Relaxed structures from a DFT study of Al(C2H5)3 adsorbed on Al/Sc-terminated Al3Sc(111) precovered with 5.2 C2H5 per nm²

They can include metastable forms and reference structures, such as a clean host or a free molecule. Learned potentials proposed many of the starting structures, and made any amorphous part.

A slab (Al49C18H45Sc16), relaxed in rev-vdW-DF2 with the first 32 atoms held:
128
Lattice="11.5808 0 0 -5.7904 10.0292 0 0 0 27.5" pbc="T T F"
Sc 0 0 6
Al 2.895 0 6
Sc 5.79 0 6
Al 8.686 0 6
Al -1.448 2.507 6
Al 1.448 2.507 6
Al 4.343 2.507 6
Al 7.238 2.507 6
Sc -2.895 5.015 6
Al 0 5.015 6
Sc 2.895 5.015 6
Al 5.79 5.015 6
Al -4.343 7.522 6
Al -1.448 7.522 6
Al 1.448 7.522 6
Al 4.343 7.522 6
Al 1.448 0.836 8.364
Al 4.343 0.836 8.364
Al 7.238 0.836 8.364
Al 10.133 0.836 8.364
Sc 0 3.343 8.364
Al 2.895 3.343 8.364
Sc 5.79 3.343 8.364
Al 8.686 3.343 8.364
Al -1.448 5.85 8.364
Al 1.448 5.85 8.364
Al 4.343 5.85 8.364
Al 7.238 5.85 8.364
Sc -2.895 8.358 8.364
Al 0 8.358 8.364
Sc 2.895 8.358 8.364
Al 5.79 8.358 8.364
Al -0.025 1.615 10.741
Sc 8.676 1.611 10.668
Al 5.792 1.653 10.704
Al 4.336 4.195 10.723
Al 7.22 4.182 10.747
Sc -0.012 6.628 10.685
Al -2.889 6.67 10.689
Al -4.356 9.219 10.704
Sc 2.9 1.679 10.82
Al -1.446 4.131 10.801
Al 1.408 4.112 10.821
Al 2.869 6.633 10.753
Sc 5.789 6.699 10.819
Al 1.44 9.148 10.81
Al 4.3 9.133 10.793
Al -1.48 9.183 10.794
Al 7.266 2.584 12.921
Al 4.531 2.631 12.986
Al -1.437 7.559 12.983
Al -4.143 7.673 12.954
Al 10.119 2.442 13.062
Al 1.454 7.474 13.091
Sc 5.779 0.039 13.191
Al 8.583 0.015 13.249
Sc 2.871 4.963 13.204
Sc -2.915 5.071 13.15
Sc 5.746 9.982 13.168
Al 1.406 2.526 13.281
Al -0.082 5.074 13.252
Al 5.799 5.056 13.324
Al 4.283 7.588 13.27
Al 2.88 0.068 13.403
C 7.54 0.327 15.107
C -1.022 4.94 15.138
C 5.212 8.417 15.104
C 3.965 0.034 15.218
H 6.571 0.878 15.16
C 2.141 3.307 15.156
H -2.076 4.566 15.17
C 6.814 5.193 15.158
H 7.823 5.672 15.2
H -0.875 9.478 15.211
H 0.232 0.488 15.261
H 3.719 4.842 15.345
H 6.123 7.847 15.332
H 8.237 1.117 15.446
H 2.038 5.505 15.389
H 2.83 2.503 15.46
H -0.501 4.041 15.514
H 4.237 1.045 15.572
H 7.199 3.065 15.57
H 6.194 5.979 15.623
H 4.391 7.872 15.61
H 1.183 3.098 15.666
C 2.672 4.638 15.687
H -1.349 7.002 15.817
H 1.044 8.405 15.831
C 5.325 9.789 15.768
H 10.151 0.27 15.872
H -3.11 8.429 15.944
C 6.802 3.965 16.063
C 1.714 9.223 16.141
C -0.867 6.073 16.158
H 0.195 6.308 16.334
H 2.707 8.774 16.288
C -2.695 9.389 16.294
H 5.784 3.725 16.408
H 2.248 0.007 16.561
H 2.731 4.676 16.786
H 5.775 9.704 16.771
H 7.479 4.14 16.932
H -1.309 5.808 17.135
H 1.364 9.582 17.126
H 9.373 2.644 17.156
H -2.125 9.19 17.219
H 4.027 2.791 17.592
H 7.388 6.608 17.723
H 6.115 1.42 18.052
C 9.459 2.399 18.229
H 8.984 1.414 18.37
H -1.045 2.272 18.439
H 5.138 5.541 18.397
H 3.621 1.388 18.59
C 4.205 2.324 18.576
C 6.956 6.695 18.734
C 5.704 2.096 18.827
H 6.441 7.671 18.778
Al 6.844 3.716 18.908
H -2.26 4.447 18.957
C 8.809 3.48 19.112
C 6.023 5.517 19.063
H 3.762 2.996 19.328
H -3.776 6.748 19.434
H 5.841 1.54 19.775
H 5.605 5.649 20.079
H 8.992 3.233 20.177

A slab (Al49C18H45Sc16), relaxed in rev-vdW-DF2 with the first 32 atoms held:
128
Lattice="11.5808 0 0 -5.7904 10.0292 0 0 0 27.5" pbc="T T F"
Sc 0 0 6
Al 2.895 0 6
Sc 5.79 0 6
Al 8.686 0 6
Al -1.448 2.507 6
Al 1.448 2.507 6
Al 4.343 2.507 6
Al 7.238 2.507 6
Sc -2.895 5.015 6
Al 0 5.015 6
Sc 2.895 5.015 6
Al 5.79 5.015 6
Al -4.343 7.522 6
Al -1.448 7.522 6
Al 1.448 7.522 6
Al 4.343 7.522 6
Al 1.448 0.836 8.364
Al 4.343 0.836 8.364
Al 7.238 0.836 8.364
Al 10.133 0.836 8.364
Sc 0 3.343 8.364
Al 2.895 3.343 8.364
Sc 5.79 3.343 8.364
Al 8.686 3.343 8.364
Al -1.448 5.85 8.364
Al 1.448 5.85 8.364
Al 4.343 5.85 8.364
Al 7.238 5.85 8.364
Sc -2.895 8.358 8.364
Al 0 8.358 8.364
Sc 2.895 8.358 8.364
Al 5.79 8.358 8.364
Al -0.027 1.616 10.739
Sc 8.674 1.613 10.671
Al 5.795 1.654 10.701
Al 4.335 4.196 10.718
Sc -0.012 6.628 10.685
Al 2.868 6.632 10.749
Al -2.89 6.667 10.697
Al -4.354 9.214 10.707
Sc 2.9 1.68 10.81
Al -1.451 4.133 10.809
Al 1.405 4.112 10.818
Al 7.219 4.181 10.761
Sc 5.788 6.695 10.823
Al 1.441 9.147 10.806
Al 4.301 9.133 10.787
Al -1.48 9.181 10.789
Al 7.266 2.586 12.943
Al 4.532 2.632 12.973
Al -1.438 7.562 12.988
Al -4.145 7.66 12.964
Al 10.119 2.442 13.067
Al 1.452 7.471 13.088
Sc 5.783 0.041 13.177
Al 8.581 0.014 13.237
Sc 2.872 4.96 13.195
Sc -2.918 5.068 13.182
Sc 5.742 9.978 13.158
Al 1.403 2.529 13.261
Al -0.085 5.077 13.261
Al 4.275 7.585 13.256
Al 2.876 0.074 13.363
Al 5.807 5.05 13.362
C 7.529 0.316 15.094
C 2.157 3.325 15.122
C 5.207 8.396 15.084
C 3.935 0.068 15.193
H 6.572 0.883 15.164
H -2.072 4.57 15.194
C -1.018 4.944 15.153
C 6.761 5.153 15.234
H -0.889 9.543 15.218
H 0.188 0.482 15.257
H 3.714 4.893 15.3
H 7.782 5.595 15.326
H 6.124 7.832 15.304
H 8.239 1.094 15.434
H 2.843 2.518 15.421
H -0.495 4.045 15.528
H 2.02 5.504 15.452
H 4.164 1.085 15.556
H 1.199 3.114 15.629
H 4.396 7.835 15.59
C 2.687 4.646 15.68
H 6.139 5.964 15.652
H -1.323 7.012 15.822
H 0.943 8.442 15.846
C 5.303 9.76 15.762
H 10.121 0.222 15.885
H 7.382 3.155 15.888
H -3.143 8.434 15.86
H 5.657 3.471 16.104
C 1.702 9.196 16.111
C 6.656 3.936 16.16
C -0.858 6.077 16.173
H 2.661 8.658 16.156
C -2.741 9.393 16.228
H 0.204 6.297 16.362
H -3.609 10.025 16.478
H 2.81 4.628 16.775
H 5.764 9.667 16.759
H -1.318 5.82 17.144
H -2.169 9.15 17.15
H 1.473 9.558 17.127
H 6.839 4.204 17.216
H 0.316 1.832 17.497
H 5.478 1.151 17.712
H 2.78 2.447 17.823
H -3.855 7.26 17.873
H 0.471 3.429 18.246
C 0.679 2.354 18.396
C 2.165 2.07 18.662
C 5.553 1.131 18.812
H 6.262 9.049 18.922
Al 2.752 0.212 19.033
C -3.94 7.361 18.967
H 6.623 1.026 19.058
H -0.732 9.053 19.102
H 0.044 2.019 19.231
H 5.239 2.127 19.164
H 6.91 6.605 19.301
C 4.687 0.014 19.424
H -2.963 7.076 19.389
C -4.345 8.789 19.375
H 2.506 2.668 19.53
H 4.813 0.013 20.524
H -4.539 8.811 20.466

A slab (Al49C18H45Sc16), relaxed in rev-vdW-DF2 with the first 32 atoms held:
128
Lattice="11.5808 0 0 -5.7904 10.0292 0 0 0 27.5" pbc="T T F"
Sc 0 0 6
Al 2.895 0 6
Sc 5.79 0 6
Al 8.686 0 6
Al -1.448 2.507 6
Al 1.448 2.507 6
Al 4.343 2.507 6
Al 7.238 2.507 6
Sc -2.895 5.015 6
Al 0 5.015 6
Sc 2.895 5.015 6
Al 5.79 5.015 6
Al -4.343 7.522 6
Al -1.448 7.522 6
Al 1.448 7.522 6
Al 4.343 7.522 6
Al 1.448 0.836 8.364
Al 4.343 0.836 8.364
Al 7.238 0.836 8.364
Al 10.133 0.836 8.364
Sc 0 3.343 8.364
Al 2.895 3.343 8.364
Sc 5.79 3.343 8.364
Al 8.686 3.343 8.364
Al -1.448 5.85 8.364
Al 1.448 5.85 8.364
Al 4.343 5.85 8.364
Al 7.238 5.85 8.364
Sc -2.895 8.358 8.364
Al 0 8.358 8.364
Sc 2.895 8.358 8.364
Al 5.79 8.358 8.364
Al -0.025 1.615 10.741
Sc 8.675 1.611 10.668
Al 5.792 1.653 10.704
Al 4.335 4.196 10.723
Al 7.22 4.182 10.748
Sc -0.012 6.628 10.685
Al -2.889 6.67 10.69
Al -4.356 9.218 10.705
Sc 2.9 1.679 10.82
Al -1.447 4.131 10.802
Al 1.408 4.112 10.821
Al 2.868 6.633 10.754
Sc 5.788 6.699 10.82
Al 1.44 9.148 10.811
Al 4.3 9.133 10.794
Al -1.48 9.183 10.795
Al 7.265 2.585 12.922
Al 4.53 2.632 12.985
Al -1.438 7.559 12.984
Al -4.144 7.672 12.957
Al 10.119 2.441 13.062
Al 1.452 7.475 13.093
Sc 5.777 0.039 13.192
Sc 2.869 4.963 13.205
Sc -2.916 5.07 13.152
Sc 5.745 9.981 13.169
Al 8.582 0.015 13.25
Al 1.405 2.525 13.281
Al -0.084 5.074 13.253
Al 5.798 5.056 13.329
Al 4.282 7.588 13.272
Al 2.879 0.068 13.402
C 7.539 0.33 15.108
C -1.026 4.938 15.139
C 5.21 8.417 15.106
C 3.968 0.039 15.216
H 6.571 0.883 15.16
C 2.139 3.306 15.156
H -2.079 4.558 15.171
C 6.808 5.189 15.166
H 7.818 5.664 15.208
H -0.877 9.476 15.21
H 0.232 0.487 15.261
H 3.715 4.843 15.346
H 6.12 7.845 15.334
H 8.237 1.12 15.445
H 2.034 5.504 15.39
H 2.829 2.503 15.459
H -0.501 4.042 15.514
H 4.248 1.05 15.564
H 7.191 3.061 15.581
H 6.191 5.977 15.63
H 4.387 7.874 15.611
H 1.181 3.097 15.665
C 2.668 4.638 15.687
H -1.374 6.995 15.824
H 1.041 8.412 15.838
C 5.325 9.789 15.769
H 10.151 0.271 15.875
H -3.116 8.446 15.955
C 6.792 3.961 16.072
C 1.712 9.23 16.146
C -0.876 6.072 16.159
H 0.183 6.32 16.325
H 2.704 8.78 16.296
C -2.694 9.407 16.297
H 5.771 3.721 16.412
H 2.252 0.031 16.561
H 2.727 4.675 16.787
H 5.777 9.703 16.772
H 7.463 4.135 16.945
H -1.306 5.799 17.139
H 1.361 9.593 17.129
H 9.339 2.606 17.201
H -2.125 9.211 17.224
H 4.007 2.775 17.589
H 7.379 6.612 17.732
H 6.077 1.408 18.125
C 9.416 2.376 18.278
H 8.929 1.399 18.43
H 5.12 5.559 18.4
H -1.091 2.239 18.496
H 3.576 1.412 18.63
C 4.167 2.342 18.591
C 6.943 6.704 18.742
H 6.433 7.683 18.781
C 5.66 2.111 18.871
Al 6.812 3.724 18.929
H -2.287 4.437 18.973
C 8.774 3.477 19.142
C 6.002 5.531 19.07
H 3.719 3.043 19.313
H -3.791 6.753 19.445
H 5.778 1.585 19.838
H 5.581 5.668 20.084
H 8.951 3.245 20.211

A slab (Al49C18H45Sc16), relaxed in rev-vdW-DF2 with the first 32 atoms held:
128
Lattice="11.5808 0 0 -5.7904 10.0292 0 0 0 27.5" pbc="T T F"
Sc 0 0 6
Al 2.895 0 6
Sc 5.79 0 6
Al 8.686 0 6
Al -1.448 2.507 6
Al 1.448 2.507 6
Al 4.343 2.507 6
Al 7.238 2.507 6
Sc -2.895 5.015 6
Al 0 5.015 6
Sc 2.895 5.015 6
Al 5.79 5.015 6
Al -4.343 7.522 6
Al -1.448 7.522 6
Al 1.448 7.522 6
Al 4.343 7.522 6
Al 1.448 0.836 8.364
Al 4.343 0.836 8.364
Al 7.238 0.836 8.364
Al 10.133 0.836 8.364
Sc 0 3.343 8.364
Al 2.895 3.343 8.364
Sc 5.79 3.343 8.364
Al 8.686 3.343 8.364
Al -1.448 5.85 8.364
Al 1.448 5.85 8.364
Al 4.343 5.85 8.364
Al 7.238 5.85 8.364
Sc -2.895 8.358 8.364
Al 0 8.358 8.364
Sc 2.895 8.358 8.364
Al 5.79 8.358 8.364
Al -0.024 1.617 10.735
Sc 8.677 1.613 10.675
Al 5.796 1.653 10.7
Al 4.334 4.199 10.717
Sc -0.011 6.631 10.68
Al 2.868 6.635 10.749
Al -2.892 6.664 10.7
Al -4.349 9.209 10.71
Sc 2.901 1.678 10.814
Al -1.45 4.135 10.809
Al 1.407 4.114 10.81
Al 7.218 4.178 10.77
Sc 5.79 6.696 10.823
Al 1.437 9.148 10.805
Al 4.301 9.132 10.787
Al -1.48 9.184 10.785
Al 4.534 2.641 12.969
Al 7.264 2.58 12.956
Al -1.44 7.561 12.97
Al -4.148 7.654 12.981
Al 10.13 2.443 13.064
Al 1.442 7.472 13.095
Sc 5.751 9.979 13.148
Sc 5.768 0.038 13.179
Al 8.585 0.018 13.232
Sc 2.869 4.956 13.181
Sc -2.908 5.057 13.192
Al -0.077 5.08 13.238
Al 1.4 2.536 13.26
Al 4.277 7.58 13.256
Al 2.882 0.067 13.382
Al 5.794 5.061 13.372
C 7.596 0.299 15.109
C 2.187 3.314 15.129
C -1.022 4.982 15.129
C 5.139 8.434 15.091
C 3.992 0.053 15.195
H 0.385 0.406 15.203
H 6.584 0.759 15.159
H -2.017 4.477 15.204
C 6.751 5.146 15.232
H -0.906 9.409 15.193
H 3.498 5.138 15.262
H 7.818 5.454 15.332
H 8.212 1.162 15.424
H 2.934 2.549 15.395
H 5.99 7.791 15.355
H 4.353 1.051 15.505
H -0.384 4.165 15.514
H 1.251 3.005 15.633
H 6.229 6.025 15.649
H 4.26 7.996 15.6
C 2.6 4.652 15.746
H 1.898 8.2 15.71
C 5.378 9.811 15.705
H 10.264 0.401 15.752
H 7.085 3.072 15.848
H 1.782 5.386 15.751
H -1.747 6.911 15.873
H -3.225 8.612 16.007
H 5.439 3.649 16.143
C -0.977 6.16 16.108
H -0.008 6.684 16.069
C 6.499 3.952 16.156
C 1.883 9.209 16.162
C -2.71 9.539 16.311
H 2.305 0.249 16.562
H 9.466 2.41 16.749
H 5.786 9.72 16.724
H 2.949 4.53 16.785
H 2.807 9.277 16.768
H 1.022 9.226 16.851
H 6.767 4.176 17.203
H -1.139 5.83 17.15
H -2.147 9.325 17.235
H 6.046 1.502 17.664
C 9.522 2.456 17.855
H -0.066 3.404 17.87
H -0.022 1.635 17.971
H 9.021 3.413 18.099
C -0.586 2.525 18.291
H 4.503 8.389 18.278
Al 8.366 1.044 18.648
C 6.408 1.353 18.699
H -0.111 9.319 18.92
H 6.238 2.333 19.186
H 5.436 9.571 19.212
C 4.597 8.86 19.27
C 5.566 0.275 19.401
H 4.489 0.511 19.398
H -0.483 2.587 19.386
C 3.29 9.549 19.694
H 2.483 8.798 19.775
H 4.896 8.064 19.971
H 5.866 0.145 20.453
H 3.406 9.936 20.727
